Simulation summary

Compound & Symmetry & Case & Functional & Remark & Result \\
\hline
C6H6In2F2O4 & P-1 & at 0.5 gigapascals & rVV10 & doubtful & hole mass (harmonic mean over directions) 3.137 m_e \\
orthorhombic BaSi2 & - & (100) biaxial strain, ε = +2.4% & r2SCAN & - & hole mass (harmonic mean over directions) 0.547 m_e; energy relative to the unstrained cell 6.164 meV/atom; mean in-plane stress, positive in tension 1.419 GPa \\
Mg2Cd5S5Se2 & Cm & - & PBEsol & - & hole mass (harmonic mean over directions) 0.381 m_e; median energy of the optical transitions 5.469 eV \\
ordered MoSSe0.5Te0.5 & P3m1 & (0001) biaxial strain, ε = -1% & r2SCAN+rVV10 & - & hole mass (harmonic mean over directions) 1.127 m_e; energy relative to the unstrained cell 3.225 meV/atom; mean in-plane stress, positive in tension -2.424 GPa \\
PbZrO3 & Amm2 & - & r2SCAN+SOC & - & hole mass (harmonic mean over directions) 0.613 m_e \\
C12H12N2S2 & P-1 & at 3 gigapascals & rVV10 & - & hole mass (harmonic mean over directions) 1.524 m_e \\
C4H12Br4FeAs & F-43m & at 1 gigapascals & mBEEF & - & hole mass (harmonic mean over directions) 1.145 m_e; largest spin moment on one atom 3.853 μB \\
Cd2Sn3O8 & C2/m & - & PBEsol & doubtful & hole mass (harmonic mean over directions) 2.615 m_e \\